Computed values

| Crystal | System | Theory | Remark | Result |
|---|---|---|---|---|
| Mg at the coincidence interface of Ru(0001) with N-terminated wurtzite AlN(000-1) | substituting for Ru 1.0 Å from the interface plane, one solute atom per 0.76 nm², matched at 4:3 surface cells, rotated by 30°, AlN strained by 0.5% and 0.5% | r2SCAN | not checked against measurements; an idealized interface, with no sites tried inside the AlN | dopant or impurity segregation energy, bulk Ru substitutional site as zero (negative if trapped) -1.09 eV |
| Ga in hcp Ru at the symmetric tilt grain boundary with boundary plane (11-21) and rotation axis [1-100] | one solute per 0.84 nm² of boundary area | RPBE | the same calculation in r2SCAN missed its lab check | solute segregation energy to the lowest-energy site from a substitutional site in bulk Ru (negative if bound) -0.58 eV |
| rhenium segregated at the Ru(0001)∥O-terminated α-quartz SiO2(0001) coincidence interface | most compressed Ru site, solute density 1/0.82 nm⁻², coincidence cell 13:4, twist 13.9°, ε(SiO2) = -0.9%, -0.9% | r2SCAN | not checked against measurements; an idealized interface, with no sites tried inside the SiO2 | dopant or impurity segregation energy, bulk Ru substitutional site as zero (negative if trapped) -0.24 eV |